compound, system, theory, remark, result
Cr at the Σ13 (510)[001] symmetric tilt grain boundary in bcc Mo, "substitutional at the most open Mo site, one solute per 0.76 nm²", r2SCAN, this method missed its lab check, segregation energy ΔE_seg from a bulk Mo substitutional site (negative if bound) -0.06 eV
argon at the coincidence-lattice interface between the (001) faces of Mo and TiN, "A = 0.79 nm² per solute, coincidence lattice of 8:9 surface meshes, azimuthal rotation 45°, TiN strained by -0.7% and -0.7%", r2SCAN, "not checked against measurements; an idealized interface, with no sites tried inside the TiN", min E_seg vs. substitutional solute in bulk Mo (E_seg < 0: segregation favored) -4.03 eV